Calculated properties

AgGaTeSe [Cc]
functional: r²SCAN+rVV10
√⟨u²⟩ per Cartesian component for Ag at 0 K: 0.054 Å
√⟨u²⟩ per Cartesian component for Ga at 0 K: 0.046 Å
√⟨u²⟩ per Cartesian component for Te at 0 K: 0.042 Å
√⟨u²⟩ per Cartesian component for Se at 0 K: 0.046 Å

BeTe2Zn [Pna2_1]
functional: r²SCAN and r²SCAN+rVV10
n (E ∥ a): 2.680
n_b: 2.701
n_c: 2.727

Sr2Cu2ZnO2Se2 [I4/mmm]
functional: r2SCAN meta-GGA
highest polar longitudinal optical phonon frequency: 517 cm⁻¹

ThCu2 [P6/mmm]
functional: r2SCAN meta-GGA
plasma frequency along the a axis: 5.1 eV
plasma energy along the c axis: 4.0 eV

AuSbSr2 [Fm-3m], free holes
functional: r²SCAN + SOC
remark: The undoped crystal's own electrons and holes change the coefficient by 10 μV/K or more up to 10¹⁸ per cm³ at 600 K and up to 10¹⁹ at 900 K, and the second set's often at heavier doping and lower temperature too. Those values hang on the gap, and on giving electrons and holes the same relaxation time. r2SCAN usually makes a gap too narrow. HSE06 gives these bands a gap of 0.70 eV
maximum power factor per unit relaxation time (PF/τ) for Seebeck magnitudes ≥ 100 μV/K at 300 K: 16 ×10¹⁰ W/(m K² s)
maximum power factor per unit relaxation time (PF/τ) for Seebeck magnitudes ≥ 100 μV/K at 600 K: 72 ×10¹⁰ W/(m K² s)

HfP2O7 (hafnium pyrophosphate) [Pa-3]
functional: r2SCAN meta-GGA
cohesive energy per atom with spin-orbit coupling (SOC): 6.13 eV per atom

C4RhSc3 [C2/m], free holes
functional: r²SCAN + SOC
remark: The undoped crystal's own electrons and holes change the coefficient by 10 μV/K or more up to 10²¹ per cm³ at 300 K, up to 10²¹ at 600 K and up to 10²¹ at 900 K, and the second set's often at heavier doping and lower temperature too. Those values hang on the overlap, and on giving electrons and holes the same relaxation time. r2SCAN can close a real gap
600 K Seebeck coefficient when doped to 1e+18 carriers per cubic centimeter: 19 μV/K
600 K Seebeck coefficient when doped to 1e+19 carriers per cubic centimeter: 19 μV/K
600 K Seebeck coefficient when doped to 1e+20 carriers per cubic centimeter: 22 μV/K
600 K Seebeck coefficient when doped to 1e+21 carriers per cubic centimeter: 38 μV/K

MgCo2(PO4)2 [P21/c]
functional: r²SCAN+U and HSE06
frequency ω of the strongest infrared-active mode: 1064 cm⁻¹
intensity of the strongest infrared line: 1787 km/mol
total IR intensity: 8372 km/mol
highest polar longitudinal optical phonon frequency: 1179 cm⁻¹

Na2BeGeO4 [P21/c]
functional: HSE06 hybrid DFT
high-frequency dielectric constant ε_∞: 2.62
refractive index: 1.62
Δn: 0.012
normal-incidence reflectivity from ε_∞: 0.056
electronic polarizability volume: 7.63 Å³ per formula unit

K2P2S7Sm [C2]
functional: r²SCAN and r²SCAN+rVV10
remark: signs depend on the cell's orientation
r22 (electronic contribution): -0.78 pm/V
r61 (electronic contribution): 1.07 pm/V
r41 (electronic contribution): 0.25 pm/V
r12 (electronic contribution): 1.00 pm/V
r52 (electronic contribution): 0.24 pm/V
r32 (electronic contribution): -0.32 pm/V

Cu2S2SeZr [C2/m], n-type carriers
functional: r²SCAN + SOC
remark: The undoped crystal's own electrons and holes change the coefficient by 10 μV/K or more up to 10¹⁸ per cm³ at 600 K and up to 10¹⁹ at 900 K, and the second set's often at heavier doping and lower temperature too. Those values hang on the gap, and on giving electrons and holes the same relaxation time. r2SCAN usually makes a gap too narrow. HSE06 gives these bands a gap of 1.23 eV
300 K Seebeck coefficient when doped to 1e+18 carriers per cubic centimeter: -499 μV/K
300 K Seebeck coefficient when doped to 1e+19 carriers per cubic centimeter: -304 μV/K
300 K Seebeck coefficient when doped to 1e+20 carriers per cubic centimeter: -135 μV/K
300 K Seebeck coefficient when doped to 1e+21 carriers per cubic centimeter: -20 μV/K

CoInGaO4 [Imma]
functional: r²SCAN+U
phonon free energy F_ph(50 K): 64 meV/atom
phonon free energy F_ph(100 K): 63 meV/atom
phonon free energy F_ph(200 K): 54 meV/atom
phonon free energy F_ph(298 K): 38 meV/atom
phonon free energy F_ph(600 K): -47 meV/atom
phonon free energy F_ph(1000 K): -216 meV/atom